Simulation summary

Formula & Symmetry & System & Method & Remark & Result \\
\hline
TiBr4* + AlH2* -> AlH2Br* + TiBr3* on γ-TiAl(110) with Al termination & - & - & harmonic transition-state theory on RPBE//rev-vdW-DF2 & a bond is so stretched that an adsorbate may be little more than its pieces; may include the slab's own magnetism & log10 of the backward rate constant in s⁻¹ (300 °C, per site at unit coverages) 7.4 \\
Ge(111) surface with each topmost Ge atom bonded to one H atom & - & etch step (*Ge)3GeH + HF(g) → (*Ge)3GeF + H2(g) (HF replacing H), supercell cross-section 1.25 nm² & transition-state theory on RPBE//r²SCAN+rVV10 & r2SCAN+rVV10 missed its lab check on barriers & log10 of the rate of crossing the barrier in s⁻¹ (from the gas at 1 Torr, per free site, 25 °C) -19.6; log10 of the rate of crossing the barrier in s⁻¹ (from the gas at 1 Torr, per free site, 250 °C) -9.6; log10 of the rate of crossing the barrier in s⁻¹ (from the gas at 1 Torr, per free site, 600 °C) -4.2 \\
interstitial O in amorphous InGaZnO4 & - & at a site where it rests at charge 0 as a peroxide ion, with O bonded to Ga at 1.91 Å, In at 2.63 Å, and O bonded to In at 2.17 Å, In at 2.24 Å, Fermi level at the conduction band minimum, against ½O2 & DFT-HSE06 & a learned potential made the glass; not checked against measurements, and a related check on crystals missed; one site in one model; includes a lasting rearrangement of the glass & formation energy (charge -2) -1.34 eV \\
zinc blende GaN co-doped with 8.33% Sr and 8.33% Zr on the cation sites & - & relaxed lattice parameters and positions (zero stress), one Ga40Sr4Zr4N48 SQS, no configurational averaging & DFT-r2SCAN & not checked against measurements & lattice constant a 4.620 Å \\
(O2)_i in amorphous In–Ga–Zn–O (In:Ga:Zn = 3:1:1) & - & site bordering a void, geometry at charge 0: spin-triplet O2, both O atoms without metal bonds & HISS & a learned potential made the glass; not checked against measurements, and a related check on crystals missed; one site in one model & effective correlation energy U 0.69 eV \\
two-layer HfSe2 with antiparallel alignment and atomic planes ordered AbC AcB from bottom to top & - & under -4% biaxial strain, stacking listed bottom to top, anions in uppercase & r²SCAN+rVV10 & not checked against measurements & valence band maximum relative to the vacuum above (at Γ) -5.340 eV; share of the valence band maximum on layer 1 from the bottom 85 %; share of the valence band maximum on layer 2 from the bottom 15 %; conduction band minimum relative to the vacuum above (at M) -5.104 eV; share of the conduction band minimum on layer 1 from the bottom 2 %; share of the conduction band minimum on layer 2 from the bottom 98 % \\
Cu_6/WC(0001)-W (clean surface, W-terminated) & - & energetically preferred 3D or upright adsorption geometry & r²SCAN+rVV10 & - & shortest Cu-Cu distance within the cluster 2.29 Å; shortest distance to a surface W atom 2.43 Å; net Bader charge on the cluster -1.19 e; net Hirshfeld spin moment on the cluster 0.0 μB; adhesion energy against the free cluster frozen in this shape (positive if bound) 12.45 eV \\
alpha-quartz SiO2 & P3221, #154 & arsenic-vacancy pair (As_Si–V_O), total magnetic moment 1 μB for q = 0 and 0 μB for q = -1 & DFT-HSE06 & such values missed their lab check & relaxation energy (charge 0, from the geometry of charge -1) 1.53 eV; Huang Rhys factor (charge 0, from the geometry of charge -1) 56; effective phonon energy (charge 0, along the 0/-1 configuration coordinate) 22 meV; relaxation energy (charge -1, from the geometry of charge 0) 1.60 eV; Huang Rhys factor (charge -1, from the geometry of charge 0) 53; effective phonon energy (charge -1, along the 0/-1 configuration coordinate) 25 meV \\
the aqueous reaction H2O + [Si(OH)3(BH3)]⁻ → Si(OH)4 + [BH4]⁻ & - & undissociated molecules at 1 mol/L in pure water, no explicit solvent & DLPNO-CCSD(T)/CBS//B3LYP-D4 plus ωB97M-V/SMD solvation & checked against only a few measurements & Gibbs energy of reaction at 25 °C -108.7 kJ/mol \\
an O vacancy with added H and F near the interface of amorphous Al2O3 on amorphous InGaZnO4 & - & 2.4 Å into the amorphous InGaZnO4 from interface 1 & DFT-HSE06 & one site in one model & net spin moment (charge state 0) 0.00 μB \\
pyridine(ads) on the bare (111) facet of Pd & - & intact molecule, surface coverage 0.95 nm^-2 & rev-vdW-DF2 & - & shortest bond from adsorbate N to surface Pd 2.15 Å \\
a-InGaO (In:Ga = 1:2) & - & In atom (neighbours O at 2.07, 2.09, 2.11, 2.18 and 2.44 Å; nearest metal Ga at 3.12 Å; 2.35 Å from the defect) at an O vacancy (charge +1; the missing O was bonded to 2 In and 1 Ga; nearest metals Ga at 1.7 Å, In at 2.0 Å, In at 2.3 Å, Ga at 3.4 Å and Ga at 3.4 Å) & DFT-r2SCAN & a learned potential made the glass; this form is never the stable one in HSE06 & net s spin on the atom (in its PAW sphere) 0.003 electrons; net p spin on the atom (in its PAW sphere) 0.001 electrons; net d spin on the atom (in its PAW sphere) 0.002 electrons \\